Relaxed structures from a DFT study of the etch step *GaCl2 + Cl2(g) → *GaCl2-Cl + Cl (on 1 P), where Cl is shared with Ga (Cl2 splitting its Cl-Cl bond; once the site has reacted with 2 Cl2) on bare GaP(110)

They can include metastable forms, forms that only their symmetry keeps from distorting, and reference structures, such as a clean host or a free molecule. Many lattices were held, and may come from another functional. Learned potentials proposed many of the starting structures, and made any amorphous part.

A slab (4 Cl, 30 Ga and 30 P atoms), relaxed in r2SCAN+rVV10 with the first 24 atoms held:
64
Lattice="11.5331 0 0 0 10.8735 0 0 0 22.5" pbc="T T F"
P 1.923 1.507 6
P 5.767 1.509 6
P 9.61 1.507 6
P 1.922 6.945 6.001
P 5.767 6.945 6
P 9.611 6.945 6.001
Ga 0 0.376 6.609
Ga 3.845 0.375 6.609
Ga 7.688 0.375 6.609
Ga 0 5.812 6.609
Ga 3.845 5.813 6.609
Ga 7.689 5.813 6.609
Ga 1.923 2.694 8.055
Ga 5.767 2.695 8.055
Ga 9.611 2.694 8.055
P 0 4.058 8.123
P 3.844 4.06 8.124
P 7.689 4.06 8.124
Ga 1.922 8.131 8.055
Ga 5.767 8.131 8.055
Ga 9.611 8.131 8.055
P 0 9.496 8.125
P 3.844 9.496 8.125
P 7.689 9.496 8.125
P 1.941 1.331 10.011
P 5.746 1.332 10.012
P 9.609 1.362 10.047
Ga 0.015 5.456 10.037
Ga 3.843 5.477 10.037
Ga 7.672 5.457 10.038
P 9.61 6.814 10.042
P 1.928 6.859 10.079
P 5.759 6.859 10.079
Ga 3.844 10.774 10.122
Ga 7.69 10.862 10.054
Ga 11.529 10.863 10.053
Ga 1.948 2.725 11.886
Ga 5.737 2.725 11.888
P 0 4.04 11.931
P 7.685 4.04 11.934
Ga 9.609 2.685 12.013
P 3.842 4.089 11.977
P 0.017 9.454 11.967
P 7.669 9.451 11.966
Ga 9.61 8.085 12.052
Ga 2.059 8.209 12.093
Ga 5.626 8.209 12.092
P 3.843 9.735 12.19
Ga 7.828 0.265 13.499
Ga 11.392 0.267 13.501
Ga 0.023 5.77 13.474
Ga 3.84 5.827 13.543
Ga 7.654 5.772 13.473
P 1.841 1.486 13.951
P 5.845 1.485 13.952
P 9.609 1.541 14.15
P 1.905 6.937 14.105
P 5.775 6.939 14.105
P 9.606 6.873 14.086
Ga 3.843 0.777 15.155
Cl 1.115 2.999 15.175
Cl 6.572 2.997 15.177
Cl 3.839 9.583 15.735
Cl 3.84 2.037 16.913

A slab (4 Cl, 30 Ga and 30 P atoms), relaxed in r2SCAN+rVV10 with the first 24 atoms held:
64
Lattice="11.5331 0 0 0 10.8735 0 0 0 25" pbc="T T F"
P 1.923 1.507 6
P 5.767 1.509 6
P 9.61 1.507 6
P 1.922 6.945 6.001
P 5.767 6.945 6
P 9.611 6.945 6.001
Ga 0 0.376 6.609
Ga 3.845 0.375 6.609
Ga 7.688 0.375 6.609
Ga 0 5.812 6.609
Ga 3.845 5.813 6.609
Ga 7.689 5.813 6.609
Ga 1.923 2.694 8.055
Ga 5.767 2.695 8.055
Ga 9.611 2.694 8.055
P 0 4.058 8.123
P 3.844 4.06 8.124
P 7.689 4.06 8.124
Ga 1.922 8.131 8.055
Ga 5.767 8.131 8.055
Ga 9.611 8.131 8.055
P 0 9.496 8.125
P 3.844 9.496 8.125
P 7.689 9.496 8.125
P 1.94 1.333 10.007
P 5.746 1.334 10.008
P 9.609 1.364 10.044
Ga 0.013 5.455 10.036
Ga 3.844 5.478 10.035
Ga 7.673 5.456 10.037
P 9.61 6.813 10.038
Ga 7.69 10.865 10.05
Ga 11.528 10.865 10.05
P 1.927 6.857 10.073
P 5.761 6.857 10.074
Ga 3.844 10.777 10.118
Ga 1.945 2.729 11.879
Ga 5.739 2.73 11.88
P 7.686 4.044 11.934
P 11.531 4.044 11.933
Ga 9.608 2.686 12.01
P 3.842 4.091 11.975
Ga 9.611 8.084 12.045
P 0.017 9.453 11.96
P 7.669 9.451 11.959
Ga 2.057 8.208 12.081
Ga 5.627 8.208 12.082
P 3.842 9.732 12.181
Ga 7.826 0.261 13.494
Ga 11.391 0.263 13.496
Ga 0.026 5.773 13.48
Ga 3.84 5.828 13.546
Ga 7.655 5.776 13.477
P 1.836 1.488 13.938
P 5.847 1.487 13.938
P 9.607 1.536 14.143
P 1.906 6.944 14.099
P 5.774 6.944 14.099
P 9.607 6.879 14.083
Ga 3.843 0.782 15.131
Cl 1.108 3 15.161
Cl 6.572 2.998 15.163
Cl 3.84 9.591 15.721
Cl 3.84 2.048 16.886

A slab (6 Cl, 30 Ga and 30 P atoms), relaxed in r2SCAN+rVV10 with the first 24 atoms held:
66
Lattice="11.5331 0 0 0 10.8735 0 0 0 25" pbc="T T F"
P 1.923 1.507 6
P 5.767 1.509 6
P 9.61 1.507 6
P 1.922 6.945 6.001
P 5.767 6.945 6
P 9.611 6.945 6.001
Ga 0 0.376 6.609
Ga 3.845 0.375 6.609
Ga 7.688 0.375 6.609
Ga 0 5.812 6.609
Ga 3.845 5.813 6.609
Ga 7.689 5.813 6.609
Ga 1.923 2.694 8.055
Ga 5.767 2.695 8.055
Ga 9.611 2.694 8.055
P 0 4.058 8.123
P 3.844 4.06 8.124
P 7.689 4.06 8.124
Ga 1.922 8.131 8.055
Ga 5.767 8.131 8.055
Ga 9.611 8.131 8.055
P 0 9.496 8.125
P 3.844 9.496 8.125
P 7.689 9.496 8.125
P 1.946 1.319 9.996
P 5.741 1.314 10
P 9.61 1.36 10.049
Ga 0.031 5.47 10.017
Ga 3.836 5.49 10.03
Ga 7.665 5.466 10.017
P 9.614 6.808 10.027
P 1.926 6.876 10.079
P 5.764 6.86 10.077
Ga 3.841 10.757 10.125
Ga 7.698 10.849 10.089
Ga 0 10.855 10.066
Ga 5.665 2.748 11.831
Ga 1.922 2.647 11.915
P 7.668 4.007 11.873
P 11.523 4.003 11.853
Ga 9.623 8.174 11.947
P 3.784 4.106 11.951
P 0.035 9.514 12.036
P 7.686 9.506 12.05
Ga 9.6 2.636 12.052
Ga 2.052 8.231 12.087
Ga 5.673 8.216 12.077
P 3.871 9.715 12.192
Ga 11.502 0.429 13.538
Ga 0.27 5.559 13.496
Ga 7.449 5.616 13.491
Ga 3.844 5.814 13.543
Ga 7.836 0.211 13.789
P 9.639 6.578 13.777
P 5.876 1.561 13.891
P 1.997 1.491 13.983
P 1.935 6.958 14.135
P 5.75 6.962 14.145
P 9.645 1.591 14.175
Cl 1.288 3.169 15.11
Cl 6.529 3.156 15.1
Cl 9.689 7.822 15.411
Ga 4.957 0.267 15.697
Cl 3.624 9.467 15.661
Cl 7.114 10.118 15.843
Cl 4.624 1.498 17.414

A slab (6 Cl, 30 Ga and 30 P atoms), relaxed in r2SCAN+rVV10 with the first 24 atoms held:
66
Lattice="11.5331 0 0 0 10.8735 0 0 0 25" pbc="T T F"
P 1.923 1.507 6
P 5.767 1.509 6
P 9.61 1.507 6
P 1.922 6.945 6.001
P 5.767 6.945 6
P 9.611 6.945 6.001
Ga 0 0.376 6.609
Ga 3.845 0.375 6.609
Ga 7.688 0.375 6.609
Ga 0 5.812 6.609
Ga 3.845 5.813 6.609
Ga 7.689 5.813 6.609
Ga 1.923 2.694 8.055
Ga 5.767 2.695 8.055
Ga 9.611 2.694 8.055
P 0 4.058 8.123
P 3.844 4.06 8.124
P 7.689 4.06 8.124
Ga 1.922 8.131 8.055
Ga 5.767 8.131 8.055
Ga 9.611 8.131 8.055
P 0 9.496 8.125
P 3.844 9.496 8.125
P 7.689 9.496 8.125
P 1.952 1.307 9.993
P 5.748 1.324 10.001
P 9.604 1.354 10.04
Ga 0.029 5.473 10.007
Ga 3.844 5.488 10.03
Ga 7.658 5.463 10.023
P 9.608 6.804 10.025
P 1.928 6.872 10.08
P 5.761 6.866 10.083
Ga 3.857 10.759 10.121
Ga 7.69 10.841 10.095
Ga 11.526 10.857 10.065
Ga 1.961 2.705 11.85
P 11.529 3.988 11.83
Ga 5.713 2.709 11.874
P 7.681 4.02 11.888
Ga 9.586 8.166 11.947
Ga 9.594 2.624 12.038
P 3.838 4.102 11.954
P 0.022 9.478 12.019
Ga 2.059 8.217 12.095
Ga 5.683 8.222 12.095
P 7.672 9.522 12.059
P 3.863 9.717 12.188
Ga 0.273 5.57 13.443
Ga 11.345 0.328 13.544
Ga 7.455 5.626 13.517
Ga 3.864 5.811 13.549
P 9.661 6.569 13.775
Ga 7.76 0.097 13.944
P 1.823 1.536 13.93
P 5.811 1.52 13.912
P 1.941 6.94 14.136
P 9.564 1.583 14.151
P 5.751 6.976 14.168
Ga 3.848 0.812 15.13
Cl 1.14 3.124 15.108
Cl 6.463 3.097 15.131
Cl 9.856 7.745 15.432
Cl 3.606 9.608 15.649
Cl 7.413 9.969 15.847
Cl 3.798 2.025 16.919

A slab (6 Cl, 30 Ga and 30 P atoms), relaxed in r2SCAN+rVV10 with the first 24 atoms held:
66
Lattice="11.5331 0 0 0 10.8735 0 0 0 25" pbc="T T F"
P 1.923 1.507 6
P 5.767 1.509 6
P 9.61 1.507 6
P 1.922 6.945 6.001
P 5.767 6.945 6
P 9.611 6.945 6.001
Ga 0 0.376 6.609
Ga 3.845 0.375 6.609
Ga 7.688 0.375 6.609
Ga 0 5.812 6.609
Ga 3.845 5.813 6.609
Ga 7.689 5.813 6.609
Ga 1.923 2.694 8.055
Ga 5.767 2.695 8.055
Ga 9.611 2.694 8.055
P 0 4.058 8.123
P 3.844 4.06 8.124
P 7.689 4.06 8.124
Ga 1.922 8.131 8.055
Ga 5.767 8.131 8.055
Ga 9.611 8.131 8.055
P 0 9.496 8.125
P 3.844 9.496 8.125
P 7.689 9.496 8.125
P 1.922 1.312 9.981
P 5.745 1.314 10.004
P 9.627 1.343 10.027
Ga 0.011 5.466 10.033
Ga 3.825 5.502 10.01
Ga 7.697 5.477 10.011
P 9.618 6.844 10.062
P 1.917 6.874 10.073
P 5.768 6.855 10.102
Ga 3.831 10.777 10.119
Ga 11.53 10.827 10.063
Ga 7.707 10.853 10.083
Ga 5.691 2.745 11.839
P 7.705 3.966 11.816
Ga 1.875 2.623 11.905
P 3.759 4.037 11.865
P 11.529 4.045 11.904
Ga 9.648 2.628 12.007
Ga 5.663 8.347 12.02
P 0.02 9.496 12.033
Ga 9.607 8.117 12.089
Ga 2.044 8.233 12.073
P 7.708 9.541 12.059
P 3.83 9.755 12.2
Ga 7.842 5.572 13.419
Ga 0.027 0.427 13.512
Ga 0.019 5.719 13.496
Ga 3.609 5.662 13.468
P 5.755 6.618 13.745
Ga 7.894 0.265 13.779
P 2.075 1.444 13.945
P 5.955 1.641 13.926
P 9.717 1.616 14.143
P 9.607 6.842 14.132
P 1.875 6.954 14.12
Cl 1.445 3.099 15.127
Cl 6.638 3.241 15.101
Cl 5.876 7.1 15.725
Cl 3.661 9.634 15.694
Ga 5.074 0.364 15.758
Cl 7.227 10.196 15.857
Cl 4.821 1.591 17.488
